Calculated properties

Calculations on gadolinium titanate pyrochlore with HSE06 yield a magnetic moment per atom of 0.0 μ_B/atom.

With PBE, we obtain for Tm3Pt (space group Pm-3m) (remark: 4f moments left out) a magnetic moment per atom of 0.0 μ_B/atom.

With r2SCAN, we obtain for CaMn3TiO8 (space group Cm) (remark: the magnetic order is undecided) a magnetic moment per atom of 0.1 μ_B/atom.

With HSE06, we obtain for Tl2SnTe2 (space group P1) a calculated direct gap Eg^dir of 0.83 eV.

Calculations on KLaAl4Si4 (space group P-3m1) (non-spin-polarized) with r2SCAN yield a density of 2.86 g cm⁻³, a cohesive energy of the solid of 4.04 eV/atom and a N(EF) of 0.235 per eV per atom.

With r2SCAN, we obtain for SrCo2H7 (space group Cmmm) a maximum on-site magnetic moment of 1.30 Bohr magnetons, a magnetization of 0.00 T, an absolute spin polarisation at the Fermi level of 0.0 % and an energy change from FM to the most stable non-FM ordering of -39 meV per magnetic atom.

Calculations on PrNi2Ge2 (space group I4/mmm) with PBE (remark: 4f moments left out) yield a magnetic moment per atom of 0.0 μ_B/atom.

With PBE, we obtain for ScCuSi (space group Pnma) a magnetic moment per atom of 0.0 μ_B/atom.